Computed values

r2SCAN with HSE06 band edges gives a TiSi/SiGe (001) Schottky junction an electron injection barrier of 0.67 eV and a hole injection barrier of 0.37 eV.
r2SCAN+rVV10 with HSE06 band edges predicts that the ML PtSe2/ZrSiSe interface (remark: this method failed a lab check: a barrier's change between two contacts, against spectra) has an electron injection barrier of 0.921 eV and a hole injection barrier of 0.821 eV.